Formula & Space group & Theory & Enthalpy of formation [eV atom⁻¹] \\
\hline
Zn4Se3O & Cm & MACE-MPA-0 (machine-learned potential) & -0.8 \\
Y3GaN4 & #215 & DFT (PBE) & -1.1 \\